Calculated properties

crystal, space group, case, theory, result
niobium disulfide (NbS2), -, two-dimensional crystal, MACE-MPA-0 (machine-learned potential), energy of formation -1.03 eV/atom
ZrNi4Zn, F-43m, +1.6% uniaxial strain along [001], GGA-PBEsol, volume 12.5 Å³/atom